DFT results

WHO2Cl/W(110) adsorption system
functional: rev-vdW-DF2
remark: some starts fell apart, so it may be short-lived
max. W-O bond length (adsorbate): 1.93 angstrom